DFT results

[r²SCAN] Si (Fd-3m), ordered Sn-for-Si substitution (1 per 32 Si sites), neutral Si31Sn cell of symmetry I-43m: average lattice constant a (per host unit cell) = 5.473 Å, (V_alloy − V_host) per Sn atom = 12.0 Å³
[r²SCAN] AlN (P63mc), ordered alloy with Sc on 1 of 6 Al sites, wurtzite structure, neutral Al5ScN6 cell of symmetry P31m: average lattice constant a (per host unit cell) = 3.182 Å, c_avg (host-cell basis) = 4.998 Å, (V_alloy − V_host) per Sc atom = 6.9 Å³
[RPBE] GaAs (F-43m), ordered Al-for-Ga substitution (1 per 4 Ga sites), neutral Ga3AlAs4 cell of symmetry P-43m: average lattice constant a (per host unit cell) = 5.795 Å